DFT results

Task: estimate the DFT (r2SCAN) result for Ti₃Ru₂Ga₃ [P6̄2m].
Answer: density of electronic states g(E) within roughly 0.2 eV on either side of the Fermi level 0.655 states/eV per atom